Task: estimate the RPBE//rev-vdW-DF2 result for the dissociation of adsorbed CCHCHO into adsorbed CCHCO and H on Cu(111).
Answer: forward activation barrier from the adsorbed reactant 1.24 eV

Q: What does r2SCAN+rVV10//rev-vdW-DF2 give for the reaction SiClCH3* → SiCH3* + Cl* on Si-terminated C49-TiSi2(021) (axes a < c < b) (remark: the same calculation in rev-vdW-DF2 missed its lab check)?
A: The forward activation barrier from the adsorbed reactant is 0.39 eV.

Q: What does RPBE//rev-vdW-DF2 give for the surface reaction N2H4(ads) → 2 NH2(ads) on Mo(110) with 2.3 preadsorbed Cp ligands per nm² (1.75 nm² cell)?
A: The forward activation barrier from the adsorbed reactant is 0.23 eV and the Ea of the reverse step, with the products adsorbed apart as the reference is 2.97 eV.

Q: What does r2SCAN+rVV10//rev-vdW-DF2 give for the reaction CH3C* → CH3* + C* on Si-terminated CoSi2(111) (remark: the same calculation in rev-vdW-DF2 missed its lab check; the surface itself rearranges)?
A: The forward activation barrier from the adsorbed reactant is 2.05 eV.

Q: What does rev-vdW-DF2 give for *CH3CHCH → *CH2CHCH + *H on t-WSi2(112) (tetragonal phase, Si-terminated) (remark: this method missed its lab check)?
A: The forward activation barrier from the adsorbed reactant is 0.68 eV.

Q: What does optB88-vdW//rev-vdW-DF2 give for the reaction Al(MeCp)Cl* → Al(MeCp)* + Cl* on Al/Sc-terminated Al3Sc(111) (remark: the same calculation in rev-vdW-DF2 missed its lab check)?
A: The forward activation barrier from the adsorbed reactant is 0.10 eV.

Task: estimate the rev-vdW-DF2 result for the reaction SiH3OC(CH3)(CHC(CH3)(O))* → acac* + SiH3* on Sc/Si-terminated ScSi(010) (axes c < a < b) (acac: acetylacetonate) (remark: this method missed its lab check; the program warned about an electronic state; a lower, chelated state may have been missed; it probably has a faster way to split).
Answer: forward activation barrier from the adsorbed reactant 0.19 eV

Task: estimate the rev-vdW-DF2 result for the reaction Hf(HN(CH3)2)(N(CH3)2)N* → Hf(N(CH3)2)N* + HN(CH3)2* on Hf/N-terminated HfN(100) (remark: this method missed its lab check; the program warned about an electronic state).
Answer: forward activation barrier from the adsorbed reactant 0.66 eV

Task: estimate the r2SCAN+rVV10//rev-vdW-DF2 result for the reaction Ta((CH3)3CN)(N(CH3)2)2* → Ta((CH3)3CN)(N(CH3)2)* + N(CH3)2* on Al-terminated Al3Ta(110) (remark: the same calculation in rev-vdW-DF2 missed its lab check).
Answer: forward activation barrier from the adsorbed reactant 0.75 eV

Q: What does RPBE//rev-vdW-DF2 give for the reaction Ru(chd)* → Ru* + chd* on Ru(10-15) (chd: 1,3-cyclohexadiene)?
A: The forward activation barrier from the adsorbed reactant is 0.56 eV.

Task: estimate the rev-vdW-DF2 result for the dissociation of adsorbed NO into adsorbed N and O on Si-terminated tetragonal MoSi2(112) (remark: this method missed its lab check; the surface itself rearranges).
Answer: forward activation barrier from the adsorbed reactant 0.16 eV

Q: What does optB88-vdW//rev-vdW-DF2 give for the reaction Cu(hfac)2* → Cu(hfac)* + hfac* on Al-terminated θ-CuAl2(001) precovered with 3.8 C2H5 per nm² (1.83 nm² cell, hfac: hexafluoroacetylacetonate) (remark: the same calculation in rev-vdW-DF2 missed its lab check on clean surfaces' barriers; the surface itself rearranges; further bonds break past the saddle)?
A: The forward activation barrier from the adsorbed reactant is 0.27 eV, the transition-state level on the energy profile, with the gas-phase reactant as zero is -4.68 eV and the difference in gas-referenced transition-state energy between the covered and clean surfaces (covered − clean) is 1.63 eV.

Task: estimate the r2SCAN+rVV10//rev-vdW-DF2 result for the reaction Al(CH3)2ClF* → Al(CH3)2F* + Cl* on Al-terminated RuAl(100) (remark: the same calculation in rev-vdW-DF2 missed its lab check).
Answer: forward activation barrier from the adsorbed reactant 0.05 eV

Q: What does RPBE//rev-vdW-DF2 give for the reaction Pt(MeCp)(CH3)* → Pt(CH3)* + (MeCp)* on Si-terminated PtSi(011) (axes b < a < c) (remark: the saddle has no imaginary mode on a rigid slab)?
A: The forward activation barrier from the adsorbed reactant is 0.17 eV.

Q: What does RPBE//rev-vdW-DF2 give for the reaction B2* → 2 B* on Ni/Si-terminated NiSi(111) (remark: the saddle has no imaginary mode on a rigid slab; the barrier may be too low, as DFT didn't follow the whole path)?
A: The forward activation barrier from the adsorbed reactant is 0.46 eV.

Task: estimate the optB88-vdW//rev-vdW-DF2 result for the elementary step CH3N(CH)CH3* → CH3N(CH)CH2* + H* on the Ni-terminated (100) surface of δ-Ni2Si (axes b < a < c) (remark: the same calculation in rev-vdW-DF2 missed its lab check).
Answer: forward activation barrier from the adsorbed reactant 0.79 eV